Simulation summary

Calculations on the (101̄2) surface plane of Hf₃GeN₂ (P6₃/mmc, no. 194) with r2SCAN yield a workfunction of 3.67 eV.

With r2SCAN, we obtain for the (213̄0) surface plane of TmFe₃Si₂ (P6/mmm, no. 191) a workfunction of 3.70 eV.

In experiments on InSb (F-43m), the work function is 4.77 eV (300 K, photoelectric emission). Calculations on the (010) surface plane of InSb-IV (Cmcm, no. 63) with r2SCAN+rVV10 yield a workfunction of 4.41 eV.

With r2SCAN, we obtain for the (101) surface of Ca6MgAg2 (Immm) a workfunction of 3.11 eV.

With r2SCAN, we obtain for the (101̄2) surface plane of LaAlSi₂ (P3̄m1, no. 164) a workfunction of 3.47 eV.

Calculations on the (151) surface plane of ScIn₂ (Cmmm, no. 65) with r2SCAN+rVV10 yield a workfunction of 3.99 eV.

Calculations on the (112) surface of Pa3Pd7P4 (C2/m) with r2SCAN yield a workfunction of 3.92 eV.

With r2SCAN, we obtain for the (112) surface plane of NaYSi₄ (I4̄m2, no. 119) a workfunction of 4.04 eV.